## GeTe3 (P21/c)
HSEsol results
volume: 34.4 A^3/atom

## AgCuZnSnTe4 (I-4, tetragonal), temperature: 300
HSE06 hybrid DFT results
component of the lattice thermal conductivity tensor along c at room temperature (DFT-HSE06, BTE): 2.86 W/(m K)

## Cu2InBS4 (I-4, tetragonal)
Boltzmann equation in r2SCAN results
coherence fraction κC/(κP + κC) at room temperature from r2SCAN BTE calculations: 3.43 %
ratio of κL in the most conductive direction to that in the least conductive at room temperature (Boltzmann transport, r²SCAN): 1.03
κ_lat along the lowest-conductivity axis (T = 300 K, BTE, r²SCAN): 4.26 W/(m K)
mean fractional phonon linewidth at room temperature from r²SCAN Boltzmann transport calculations: 3.57 %
directionally averaged lattice contribution to the thermal conductivity at room temperature (DFT, r2SCAN): 4.34 W/(m K)

## calcium tantalum oxide Ca5Ta4O15 (P-3c1, trigonal)
r2SCANh results
volume: 12.5 A^3/atom

## CaCrTeO6 (P-31c)
r2SCAN meta-GGA results
magnetic moment per atom: 0.00 Bohr magnetons per atom

## intermetallic MnFeAl4 (P4/mmm, tetragonal)
r2SCAN, for the best-conducting or the mean polarisation results
remark: above a zero of ε1 at 0.56 eV that is too damped to count
lowest plasmon resonance energy (max-conductivity or avg. polarization): 18.69 eV

## CaAsP2 (P-1, triclinic)
r2SCAN meta-GGA results
magnetic moment per atom: 0.00 Bohr magnetons per atom

## intermetallic SrCa2Zn4 (Immm, orthorhombic)
the RPA on formation and cohesion (on r2SCAN's orbitals) results
random-phase-approximation (RPA) formation energy: -0.20 eV/atom
RPA cohesive energy: 1.49 eV/atom

## PtCrSbO6 (P42nm)
r2SCAN+U results
maximum atomic magnetic moment μ_max: 2.41 μ_B
magnetic polarization J: 0.00 T
min(E_non-FM) − EFM: -3 meV per magnetic atom

## intermetallic LaIn4 (Cmmm, orthorhombic)
r2SCAN meta-GGA results
B0: 51 GPa

## Y3P2Te (P-3m1)
r2SCAN meta-GGA results
crystal density: 5.07 g cm⁻³
E_compound − E_competing phases: 11 meV/atom
cohesive energy (E_coh): 5.42 eV/atom
density of states at the Fermi level: 0.22 per eV per atom

## BaTe3O7 (P21/c)
HSE06 hybrid DFT results
E_f: -1.42 eV/atom

## As8Se3 (R-3m), (0001) surface
r2SCAN+D4 results
surface energy: 0.16 J m-2

## intermetallic TbNiIn2(041) surface (Cmcm, orthorhombic), treated as non-magnetic
r2SCAN+rVV10 results
surface energy: 1.38 J m-2

## CdZn3S4 (Pmn21)
r2SCANh results
volume: 20.9 A^3/atom

## spinel MgRh2O4 (Fd-3m, cubic)
r2SCAN meta-GGA results
lattice contribution to the thermal conductivity along a at room temperature (Boltzmann transport, r2SCAN functional): 55.92 W/(m K)
b-axis κl at room temperature obtained by solving the BTE with the r²SCAN functional: 55.92 W/(m K)
c-axis phonon thermal conductivity κph at room temperature (Boltzmann transport equation, r²SCAN meta-GGA): 55.92 W/(m K)
thermal-conductivity-weighted median phonon mean free path at room temperature from r2SCAN BTE calculations: 206.0 nm
r2SCAN-BTE orientationally averaged lattice thermal conductivity at room temperature in the isotopically pure limit: 56.21 W/(m K)
τ_4ph⁻¹/τ_tot⁻¹ for heat-carrying modes (r2SCAN-BTE, T = 300 K): 2.7 %

## Sc3SeS2 (P63/mmc, hexagonal)
DFT (PBEsol) results
volume: 17.9 A^3/atom

## CdCrIO6 (P312, trigonal)
r2SCAN+U results
volume: 12.1 A^3/atom

## MnP-type PdGe (Pnma), gap: HSE06
Meep, on r2SCAN results
mask-induced best-focus difference between two pitches: 9.3 nm
photomask dense-line image contrast: 93.5 %

## manganese iron silicide Mn3Fe8Si5 (Pm-3m, cubic)
r2SCAN meta-GGA results
maximum atomic magnetic moment μ_max: 2.88 μ_B
magnetic polarization J: 0.00 T
abs(P(EF)): 0.00 %
min(E_non-FM) − EFM: -29 meV per magnetic atom

## Th5As4Se (Immm, orthorhombic)
r2SCAN meta-GGA results
theoretical energy gap: 0.00 eV

## intermetallic ZrFeCo(031) surface (Imma, orthorhombic)
r2SCAN meta-GGA results
surface energy: 2.41 J m-2

## Ca2Pd2Ge (C2/c)
r2SCAN meta-GGA results
magnetic moment per atom: 0.00 Bohr magnetons per atom

## ZnSiAsP (I212121, orthorhombic)
r2SCAN meta-GGA results
crystal density: 4.11 g cm⁻³
E_compound − E_competing phases: 8 meV/atom

## intermetallic PuTa2Ru3 (P4/mmm, tetragonal)
r2SCAN meta-GGA results
magnetic moment per atom: 0.00 Bohr magnetons per atom

## indium vanadate (Cmcm, orthorhombic)
r2SCAN meta-GGA results
Debye-averaged speed of sound: 3.43 km s⁻¹
fastest elastic wave speed in any crystal direction: 6.78 km s⁻¹
lowest elastic wave velocity along any direction: 2.79 km s⁻¹
polycrystalline acoustic impedance: 26.3 MRayl
Cahill minimum thermal conductivity κ_min at room temperature: 1.01 W/(m K)

## CoPtAl (Cmcm), (001) surface
r2SCAN meta-GGA results
remark: perhaps lowered by a distortion
surface energy: 1.72 J m-2

## β-silver metavanadate (Cm, monoclinic)
r2SCAN+rVV10 results
E_f: -1.90 eV/atom

## indium tin sulfide InSn2S4 (C2/m, monoclinic), (100) facet
r2SCAN+rVV10 results
surface energy: 0.18 J m-2

## monocalcium aluminate (P21/m, monoclinic)
HSE06 hybrid DFT results
theoretical Eg (direct): 6.89 eV

## Hf2Ta2C3 (C2/m)
r2SCAN meta-GGA results
remark: with spin-orbit coupling
E_compound − E_competing phases: 43 meV/atom

## intermetallic Li2AgAl2 (R-3m, rhombohedral)
r2SCAN meta-GGA results
ratio of the two largest principal plasma energies (smaller/larger): 1
solar absorptivity of a planar surface: 40 %
visible light transmittance of a film 10 nm thick: 18 %
Q_LSP (−ε′/ε″) at 633 nm: 0.00
R at 633 nm: 55 %
reflectance difference between polarizations at 633 nm: 2 points